Calculated properties

- reaction Rh(cod)(Cp)* + O* → Rh(cyclo[CCH2CH2CHCHCH2CH2CH])(Cp)* + OH* on Rh(211), cod: 1,5-cyclooctadiene: harmonic transition-state theory on rev-vdW-DF2 (remark: this method missed its lab check on barriers) lg(k_f/s⁻¹) at 200 °C, site-normalised, unit coverages 7.4, lg(k_f/s⁻¹) at 300 °C, site-normalised, unit coverages 8.3, lg(k_f/s⁻¹) at 400 °C, site-normalised, unit coverages 8.9, log10 of the site-normalized backward rate constant in s⁻¹ at unit coverages, 300 °C -6.7